When Tl3RbS2 (No. 115) (at 0.5 GPa) is calculated with DFT-HSE06 (remark: without LO-TO splitting), the highest Γ-point phonon frequency is 180 1/cm. We ran GLLB-SC on ilmenite-type zinc metasilicate (No. 148) and found that its theoretical direct band gap is 6.662 eV.